Computed values

Crystal & Case & Functional & Remark & Base-10 logarithm of the oxidized-TiN-to-SiO2 uptake rate ratio at 150 °C & Base-10 logarithm of the oxidized-TiN-to-SiO2 uptake rate ratio at 250 °C \\
\hline
TiN(111), with a full layer of O in the places of the next N, and H on one O in three versus amorphous SiO2 with 4.1 OH per nm² & initial uptake of HfCl4 after the inhibitor (dimethylamino)trimethylsilane (100 Pa; a layer with a one-molecule gap in each cell wherever it stays), precursor at 10 Pa & transition-state theory on r²SCAN+rVV10 (no better than guessing on published processes) & this method missed its lab check on sticking probabilities; first steps on ideal surfaces, not a film's selectivity; one patch of a glass that a learned potential made; the slab has a lower form; this approach missed its lab check on selectivity; uptake on SiO2 may be too high; uptake on oxidised TiN is rough & 1.5 & 2.0 \\